Calculated properties

amorphous In-Ga-Zn oxide (In:Ga:Zn = 2:1:3), O atom (bonded to 1 In, 1 Ga and 2 Zn; 3.45 Å from the defect) at interstitial H (charge -1; as a hydroxyl; nearest metals Zn at 2.4 Å, Zn at 2.6 Å, In at 2.7 Å, In at 2.7 Å and Zn at 2.8 Å) by DFT (r2SCAN) (remark: such values missed their lab check; a learned potential made the glass; it may ionize in a larger cell; metals trap two of the electrons, and in HSE06 such forms are almost never as stable as charge +1; includes a lasting rearrangement of the glass) => nuclear quadrupole coupling constant C_Q of ¹⁷O 3.51 MHz, EFG asymmetry parameter η 0.65
low-density amorphous InGaZnO4 (4.75 g/cm³), O atom (bonded to 2 In and 1 Ga; 3.94 Å from the defect) at interstitial H (charge -1; as a hydroxyl; nearest metals Zn at 2.3 Å, In at 2.6 Å, In at 2.7 Å, In at 2.8 Å and Ga at 2.9 Å) by HSE06 on r²SCAN geometries (remark: such values missed their lab check; a learned potential made the glass; metals trap two of the electrons, and in HSE06 such forms are almost never as stable as charge +1; includes a lasting rearrangement of the glass) => nuclear quadrupole coupling constant C_Q of ¹⁷O 4.49 MHz
amorphous In-Ga-Zn oxide (In:Ga:Zn = 2:1:1), O atom (bonded to 3 In; 3.04 Å from the defect) at an O vacancy (charge +2; the missing O was bonded to 3 In; nearest metals In at 2.2 Å, In at 2.5 Å, Ga at 2.7 Å, Zn at 2.7 Å and Zn at 2.8 Å) by HSE06 on r²SCAN geometries (remark: such values missed their lab check; a learned potential made the glass; includes a lasting rearrangement of the glass) => nuclear quadrupole coupling constant C_Q of ¹⁷O 4.48 MHz
amorphous multicomponent oxide with In, Ga and Zn cations in a mole ratio of 4:2:3, O atom (bonded to 2 Ga and 1 Zn at 1.84 to 1.99 Å), pristine structure from quench run 3 by HSE06 on r²SCAN geometries (remark: such values missed their lab check; a learned potential made the glass) => nuclear quadrupole coupling constant C_Q of ¹⁷O 5.52 MHz
a-GaZnO (Ga:Zn = 5:1), O atom (bonded to 3 Ga at 1.81 to 1.93 Å), pristine structure from quench run 1 by DFT (r2SCAN) (remark: such values missed their lab check; a learned potential made the glass) => nuclear quadrupole coupling constant C_Q of ¹⁷O 5.87 MHz, EFG asymmetry parameter η 0.34
amorphous In-Ga-Zn oxide (In:Ga:Zn = 3:1:2), O atom (bonded to 1 In and 2 Zn; 3.05 Å from the defect) at an O vacancy holding two H (charge 0; as two H on metals; the missing O was bonded to 1 In, 1 Ga and 2 Zn; nearest metals Zn at 1.9 Å, Ga at 1.9 Å, Zn at 2.2 Å, In at 2.8 Å and Ga at 3.4 Å) by HSE06 on r²SCAN geometries (remark: such values missed their lab check; a learned potential made the glass) => nuclear quadrupole coupling constant C_Q of ¹⁷O 4.47 MHz
amorphous multicomponent oxide with In, Ga and Zn cations in a mole ratio of 10:1:1, O atom (bonded to 4 In at 2.11 to 2.21 Å), pristine structure from quench run 4 by DFT (r2SCAN) (remark: such values missed their lab check; a learned potential made the glass) => nuclear quadrupole coupling constant C_Q of ¹⁷O 1.82 MHz, EFG asymmetry parameter η 0.87
amorphous multicomponent oxide with In, Ga and Zn cations in a mole ratio of 1:1:2, O atom (bonded to 1 In, 1 Ga and 2 Zn; 2.74 Å from the defect) at interstitial H (charge -1; as a hydroxyl; nearest metals Ga at 2.3 Å, Zn at 2.4 Å, Zn at 2.5 Å, Zn at 2.5 Å and In at 3.1 Å) by DFT (r2SCAN) (remark: such values missed their lab check; a learned potential made the glass; it may ionize in a larger cell; metals trap two of the electrons, and in HSE06 such forms are almost never as stable as charge +1) => nuclear quadrupole coupling constant C_Q of ¹⁷O -2.22 MHz, EFG asymmetry parameter η 0.88
amorphous multicomponent oxide with In, Ga and Zn cations in a mole ratio of 1:2:1, O atom (bonded to 3 Ga; 3.49 Å from the defect) at an O vacancy (charge +2; the missing O was bonded to 3 Ga; nearest metals Ga at 2.5 Å, Ga at 2.6 Å, Ga at 2.8 Å, Zn at 3.5 Å and Ga at 3.6 Å) by LAK on r²SCAN geometries (remark: such values missed their lab check; a learned potential made the glass; includes a lasting rearrangement of the glass) => nuclear quadrupole coupling constant C_Q of ¹⁷O 5.29 MHz
amorphous multicomponent oxide with In, Ga and Zn cations in a mole ratio of 1:3:6, O atom (bonded to 1 In, 1 Ga and 2 Zn; 3.71 Å from the defect) at interstitial H (charge +1; as a hydroxyl; nearest metals Zn at 2.4 Å, Zn at 2.5 Å, Zn at 2.7 Å, Ga at 2.9 Å and In at 2.9 Å) by DFT (r2SCAN) (remark: such values missed their lab check; a learned potential made the glass) => nuclear quadrupole coupling constant C_Q of ¹⁷O 2.56 MHz, EFG asymmetry parameter η 0.65
amorphous In-Ga-Zn oxide (In:Ga:Zn = 1:3:2), O atom (bonded to 1 In, 1 Ga and 2 Zn at 1.89 to 2.23 Å), defect-free, quenched sample 7 by r²SCAN with semicore states (remark: such values missed their lab check; a learned potential made the glass) => nuclear quadrupole coupling constant C_Q of ¹⁷O 3.02 MHz
a-GaZnO (Ga:Zn = 2:1), O atom (bonded to 1 Ga and 3 Zn at 1.80 to 2.14 Å), pristine structure from quench run 2 by DFT (r2SCAN) (remark: such values missed their lab check; a learned potential made the glass) => nuclear quadrupole coupling constant C_Q of ¹⁷O -4.36 MHz, EFG asymmetry parameter η 0.49
a-InGaO (In:Ga = 1:1), O atom (bonded to 1 In and 2 Ga; 3.56 Å from the defect) at an O vacancy (charge 0; the missing O was bonded to 4 In; nearest metals In at 1.7 Å, In at 2.1 Å, In at 2.5 Å, In at 2.6 Å and Ga at 3.8 Å) by DFT (r2SCAN) (remark: such values missed their lab check; a learned potential made the glass; includes a lasting rearrangement of the glass) => nuclear quadrupole coupling constant C_Q of ¹⁷O 3.95 MHz, EFG asymmetry parameter η 0.36
a-InGaO (In:Ga = 1:2), O atom (bonded to 1 In and 2 Ga; 3.17 Å from the defect) at an O vacancy holding two H (charge +2; as one H on metal and a hydroxyl; the missing O was bonded to 1 In and 2 Ga; nearest metals Ga at 1.8 Å, In at 2.1 Å, Ga at 2.2 Å, In at 3.3 Å and Ga at 3.6 Å) by LAK on r²SCAN geometries (remark: such values missed their lab check; a learned potential made the glass; the structure isn't a minimum in HSE06) => nuclear quadrupole coupling constant C_Q of ¹⁷O -5.21 MHz
amorphous multicomponent oxide with In, Ga and Zn cations in a mole ratio of 5:1:3, O atom (bonded to 2 In and 1 Ga; to 2 In, 1 Ga and 1 Zn without the defect; 2.41 Å from the defect) at interstitial H (charge -1; as H on metal; nearest metals In at 1.8 Å, Zn at 1.9 Å, In at 2.3 Å, Ga at 2.5 Å and Zn at 3.4 Å) by LAK on r²SCAN geometries (remark: such values missed their lab check; a learned potential made the glass; usually not the lowest form at this charge) => nuclear quadrupole coupling constant C_Q of ¹⁷O 4.16 MHz
a-InGaO (In:Ga = 2:1), O atom (bonded to 3 In and 1 Ga at 1.83 to 2.49 Å), pristine structure from quench run 1 by DFT (r2SCAN) (remark: such values missed their lab check; a learned potential made the glass) => nuclear quadrupole coupling constant C_Q of ¹⁷O 3.95 MHz, EFG asymmetry parameter η 0.33
amorphous multicomponent oxide with In, Ga and Zn cations in a mole ratio of 2:1:2, O atom (bonded to 2 In and 1 Zn at 1.88 to 2.17 Å), pristine structure from quench run 1 by LAK on r²SCAN geometries (remark: such values missed their lab check; a learned potential made the glass) => nuclear quadrupole coupling constant C_Q of ¹⁷O 2.60 MHz
amorphous In-Ga-Zn oxide (In:Ga:Zn = 4:1:1), O atom (bonded to 3 In and 1 Ga; 2.52 Å from the defect) at interstitial H (charge -1; as H on metal; nearest metals Zn at 1.8 Å, In at 1.8 Å, In at 2.8 Å, Ga at 2.9 Å and In at 3.0 Å) by LAK on r²SCAN geometries (remark: such values missed their lab check; a learned potential made the glass; usually not the lowest form at this charge) => nuclear quadrupole coupling constant C_Q of ¹⁷O -1.56 MHz
a-InZnO (In:Zn = 1:1), O atom (bonded to 1 In and 3 Zn; 3.65 Å from the defect) at an O vacancy holding two H (charge +2; as one H on metal and a hydroxyl; the missing O was bonded to 2 In and 1 Zn; nearest metals Zn at 1.9 Å, In at 2.0 Å, In at 2.3 Å, In at 3.2 Å and In at 3.4 Å) by LAK on r²SCAN geometries (remark: such values missed their lab check; a learned potential made the glass) => nuclear quadrupole coupling constant C_Q of ¹⁷O 2.20 MHz
Ga2O3 in the amorphous phase, O atom (bonded to 3 Ga; 3.29 Å from the defect) at an O vacancy holding one H (charge +1; as H on metal; the missing O was bonded to 3 Ga; nearest metals Ga at 1.8 Å, Ga at 1.9 Å, Ga at 2.4 Å, Ga at 3.3 Å and Ga at 3.6 Å) by DFT (r2SCAN) (remark: such values missed their lab check; a learned potential made the glass) => nuclear quadrupole coupling constant C_Q of ¹⁷O 5.53 MHz, EFG asymmetry parameter η 0.29
amorphous multicomponent oxide with In, Ga and Zn cations in a mole ratio of 1:4:1, O atom (bonded to 1 In and 2 Ga at 1.83 to 2.02 Å), pristine structure from quench run 1 by LAK on r²SCAN geometries (remark: such values missed their lab check; a learned potential made the glass) => nuclear quadrupole coupling constant C_Q of ¹⁷O 4.77 MHz
a-InZnO (In:Zn = 1:5), O atom (bonded to 4 Zn at 1.97 to 2.02 Å), pristine structure from quench run 2 by LAK on r²SCAN geometries (remark: such values missed their lab check; a learned potential made the glass) => nuclear quadrupole coupling constant C_Q of ¹⁷O 2.82 MHz
a-GaZnO (Ga:Zn = 1:5), O atom (neighbours Zn at 1.95 Å (which has 4 O), Zn at 1.95 Å (4 O), Ga at 2.08 Å (4 O), Zn at 2.11 Å (5 O); 3.87 Å from the defect) at an O vacancy holding one H (charge -1; as H on metal; the missing O was bonded to 1 Ga and 3 Zn; nearest metals Zn at 1.4 Å, Zn at 1.9 Å, Zn at 2.0 Å, Ga at 2.3 Å and Zn at 3.3 Å) by DFT (r2SCAN) (remark: such values missed their lab check; a learned potential made the glass; it may ionize in a larger cell; metals trap two of the electrons, and in HSE06 such forms are almost never as stable as charge +1) => nuclear quadrupole coupling constant C_Q of ¹⁷O 3.68 MHz, EFG asymmetry parameter η 0.37
amorphous multicomponent oxide with In, Ga and Zn cations in a mole ratio of 3:1:1, O atom (bonded to 3 In; 1.87 Å from the defect) at interstitial H (charge +1; as a hydroxyl; nearest metals In at 2.5 Å, Ga at 2.6 Å, In at 2.7 Å, In at 2.7 Å and In at 2.8 Å) by HSE06 on r²SCAN geometries (remark: such values missed their lab check; a learned potential made the glass) => nuclear quadrupole coupling constant C_Q of ¹⁷O 5.21 MHz